{"formula": "stishovite (O2Si)", "sg": "P42/mnm, #136", "xc": "DFT (PBEsol)", "mass density [g cm⁻³]": 4.228, "average nearest-neighbour interatomic distance [Å]": 1.768, "lattice parameter along the a axis [Å]": 4.194, "lattice constant c [Å]": 2.683, "smallest separation between any silicon atom and another atom [Å]": 1.768, "measured": "density = 4.28 g/cm³ (stishovite, ambient conditions), a = 4.179, c = 2.665 Å (stishovite, 298 K, X-ray diffraction)"}
{"formula": "Au2Hf", "sg": "P6/mmm, #191", "case": "with the lattice vectors of HfCu2", "xc": "HSE06 hybrid DFT", "lowest optical phonon frequency at Γ (imaginary shown as negative) [cm⁻¹]": 22.56}
{"formula": "ordered Ag2Te0.5Se2.5", "sg": "I4/m, #87", "xc": "SevenNet-l3i5 (machine-learned potential)", "E_form [eV atom⁻¹]": -0.04}
{"formula": "AlInGaBSb3As", "sg": "Pm", "xc": "r2SCAN meta-GGA", "mass density [g cm⁻³]": 5.290, "average nearest-neighbour interatomic distance [Å]": 2.445, "lattice parameter along the a axis [Å]": 5.969, "b-axis length [Å]": 4.153, "lattice constant c [Å]": 8.391, "cell angle beta (conventional cell) [degrees]": 90.25}
{"formula": "Ba2H2Se", "sg": "I4/mmm, #139", "xc": "HSE06 hybrid DFT", "computed VBM–CBM gap [eV]": 2.95}
{"formula": "Rh", "sg": "P63/mmc, #194", "xc": "r2SCAN meta-GGA", "lowest optical phonon frequency at Γ (imaginary shown as negative) [cm⁻¹]": 91.47}
{"formula": "AlIn2N3", "sg": "P3m1, #156", "case": "biaxially strained by -3% in the (0001) plane, cell otherwise fixed", "xc": "M06-HF", "computed smallest valence-to-conduction band gap at the same k-point [eV]": 7.730}
{"formula": "epsilon-InSe", "sg": "P-6m2", "case": "-3% uniaxial strain along [0001]", "xc": "rev-vdW-DF2", "V/N [A^3/atom]": 29.4}
{"formula": "K3Au2Br", "sg": "P4/mmm", "xc": "HLE16", "reciprocal of the direction-averaged inverse hole effective mass [mₑ]": 0.386}
{"formula": "ordered Sr0.5Ca0.5I0.75Br1.25", "sg": "Cm, #8", "xc": "rVV10", "computed VBM–CBM gap [eV]": 3.68}
{"formula": "AlIn3NPSb2", "sg": "Pm, #6", "xc": "HSE06 hybrid DFT", "E_form [eV atom⁻¹]": -0.14}
{"formula": "La4RuZn", "sg": "Cmmm, #65", "xc": "vdW-DF", "E_form [eV atom⁻¹]": -0.11}
{"formula": "ordered Sn0.5Si2.5Pb", "sg": "Cm, #8", "xc": "MACE-MPA-0 (machine-learned potential)", "E_form [eV atom⁻¹]": 0.26}
{"formula": "NZnZr2", "sg": "P63/mmc, #194", "xc": "r2SCAN meta-GGA", "V/N [A^3/atom]": 16.3}
{"formula": "NSY2", "sg": "R3m, #160", "xc": "HSE06 hybrid DFT", "computed VBM–CBM gap [eV]": 0.00}
{"formula": "BaO9Sr2Tl4", "sg": "R32, #155", "xc": "DFT-LDA", "computed VBM–CBM gap [eV]": 0.27}